formula, symmetry, theory, formation energy [eV per atom]
CaMnF6, P312, OFR2, -3.00
In4B2Sb3As3, P-4m2, DFT (PBEsol), 0.22